DFT results

r2SCAN+U run on GdCrTeO₆ (space group P3̄1c, No. 163) finished: gadolinium 5d occupation number per atom = 1.0, occupied Gd 5d band center relative to the valence band maximum = -3.77 eV, gadolinium 4f occupation number per atom = 7.1, occupied Gd 4f band center relative to the valence band maximum = -3.28 eV, chromium 3d occupation number per atom = 4.1, occupied Cr 3d band center relative to the valence band maximum = -1.90 eV
r2SCAN run on CeCo9Si4 (space group I4/mcm) (remark: metallic, and in good metals electrons carry most of the heat) finished: K/G = 2.84, longitudinal wave speed cL = 6.12 km s⁻¹, transverse sound velocity = 3.00 km s⁻¹, mean sound velocity vm = 3.37 km s⁻¹, Debye temperature TD = 435 K, κL,min = 1.3 W/m-K